monoclinic gallium oxide, (N(O) + V(Ga)) complex, defect charge +3, Ga site with CN = 4 and O site with CN = 3, C1 (pseudo-Cs) symmetry by HSE06 at r2SCAN's lattice (remark: the defect's name may not fit its relaxed structure) -> mean N–O distance (defect N to 3 O neighbours) 1.322 Å
theta-alumina, (N(O) + V(Al)) complex, q = +3, 3-coordinate O site, point group Cs by PBEsol at r2SCAN's lattice -> mean N–O distance (defect N to 3 O neighbours) 1.339 Å